DFT results

Calculations on F on O's site next to Hf on Si's site in alpha-quartz SiO2 (P3221) (net spin 0 μB at charge +1 and 1 μB at charge 0, in a metastable form at charge +1) with hybrid DFT (HSE06) (remark: it has rearranged away from the named sites; one charge is never the lowest (negative U); from an extrapolated curve; such values missed their lab check) yield a lattice relaxation energy in charge state 0, starting from the relaxed structure of charge state +1 of 3.56 eV.